First-principles data

alpha-Al2O3 [R-3c, #167], niobium atom occupying an aluminum lattice site (NbAl), spin magnetic moments of 0 and 1 μB in charge states +2 and +1, respectively
functional: HSE06
remark: such values missed their lab check
relaxation energy in charge state +2, from the equilibrium geometry of charge state +1: 1.21 eV
Huang–Rhys factor on the q = +2 potential energy surface, starting from the q = +1 structure: 15
effective phonon frequency ħΩ for charge state +2 in the +2/+1 configuration coordinate diagram: 74 meV
relaxation energy in charge state +1, from the equilibrium geometry of charge state +2: 1.24 eV
Huang–Rhys factor on the q = +1 potential energy surface, starting from the q = +2 structure: 15
effective phonon frequency ħΩ for charge state +1 in the +2/+1 configuration coordinate diagram: 73 meV